Calculations on tetragonal CoFePtNi (P4mm) with PBEsol yield a volume of 12.1 Å³/atom.
With HISS, we obtain for hexagonal Mn4NiC2As (P-6m2) ((11-20) in-plane biaxial strain of +1.6%) a calculated band gap of 0.00 eV.
Calculations on rhombohedral Hf2VS6 (R-3) (at p = 2 GPa) with rMGGAC (remark: doubtful) yield a density of states within about 0.2 eV of the Fermi level of 0.368 states/eV per atom.
Calculations on TaVAu4Ni2 (C222) (on the lattice of TaVPt4Ni2) with PBEsol+DMFT yield a calculated band gap of 0.00 eV.
With SCC-DFTB+LJ (tight binding), we obtain for orthorhombic C7H9N (Fdd2) (at p = 1 GPa) a calculated band gap of 4.32 eV.
With LDA, we obtain for BaSrTi2O6 (R3m) (remark: doubtful) a hole mass (harmonic mean over directions) of 1.327 m_e.
Calculations on monoclinic C6H6IP (P21/m) with PET-MAD-S 1.6+D3(BJ) (machine-learned potential) yield a lowest optical phonon at the zone centre (negative if imaginary) of 21.98 cm⁻¹.
Calculations on orthorhombic LaPdSn2 (Cmcm) with HSE06 yield a calculated band gap of 0.00 eV.